Simulation summary

MACE-MPA-0 (machine-learned potential) gives the point defect Va_C× in Zr₃C₂ (No. 167) (C-rich case, periodic cell with 30 atoms) a defect formation energy of 1.8 eV. DFT-PBEsol gives the point defect Zn_Ga in a sheet of AlGaO₃ (substituted fraction x = 1/7) a net spin moment of the cell of 1 μB and a largest spin moment on one atom of 0.113 μB. DFT-PBE predicts that AlGaCo₂ (No. 123) has a density of states within about 0.2 eV of the Fermi level of 0.530 states/eV per atom and a mean Fermi velocity of 2.517 10⁵ m/s. DFT (r2SCAN) predicts that a (100) slab of Co₂MoB₄ (No. 71) (7.6 Å thick film) has a density of states within about 0.2 eV of the Fermi level of 0.484 states/eV per atom. MACE-MPA-0 (machine-learned potential) gives SnCa₂PBr₃ (No. 123) a bulk modulus of 32 GPa. DFT-PBEsol gives the (010) surface of Ru2PAs (Pmc21) (12.9 Å film) (remark: doubtful: it includes the strain energy of another functional's geometry) a surface energy of 2.3 J/m². hybrid DFT (HSE06) predicts that the point defect Va_Te× (6-fold site) in a sheet of SnSb₂Te₄ (periodic cell with 28 atoms) (remark: doubtful) has an ionization potential of 4.5 eV. DFT-PBEsol predicts that the (110) surface of CsNaAu2 (P4/mmm) (11.1 Å film) (remark: doubtful: it includes the strain energy of another functional's geometry) has a surface energy of 0.3 J/m².